First-principles data

| Compound | Symmetry | Method | Adsorption energy of C by r2SCAN [eV] |
|---|---|---|---|
| Zr4NbNi4P4 | I4/m | DFT-r2SCAN | 1.34 |